AuInSn (P2/m); PET-MAD-S 1.6 (machine-learned potential) (remark: without LO-TO splitting); maximum zone-center phonon frequency (no LO-TO splitting): 156 cm-1
CrNTi (P4/nmm, no. 129); GGA-PBEsol (remark: without LO-TO splitting); maximum zone-center phonon frequency (no LO-TO splitting): 636 cm-1